{"formula": "MoPb2", "sg": "P6_422", "xc": "DFT (PBEsol)", "volume [Å³ per atom]": 21}
{"formula": "Ta4Pb4C5Ge3", "sg": "P3m1", "xc": "rev-vdW-DF2", "volume [Å³ per atom]": 20}
{"formula": "InB2Sb3", "sg": "P3m1", "xc": "PET-OMat-S (machine-learned potential)", "volume [Å³ per atom]": 23}
{"formula": "Mo2Ru2CN3", "sg": "P3m1", "xc": "DFT (r2SCAN)", "volume [Å³ per atom]": 10}